First-principles data

With vdW-DF2, we obtain for Sn at the Ge position in Be2Ge2PAs3 (space group C2, no. 5) (substituted fraction x = 1/8) (remark: doubtful: it includes the strain energy of another functional's geometry) a ΔE_sub of 0.21 eV.

Calculations on C substituting for Ga in zinc-blende GaSb (space group F-43m) (1 in 16) with DFT (PBEsol) yield a ΔE_sub of 3.95 eV.